DFT results

| Compound | Method | Direction-averaged Drude plasma frequency [eV] | Directionally averaged resistivity–mean free path product [10⁻¹⁶ Ω m²] | experiment |
|---|---|---|---|---|
| palladium | LDA (VWN) | 7.497 | 4.030 | plasma energy 6.5 eV (crystalline, Drude fit) |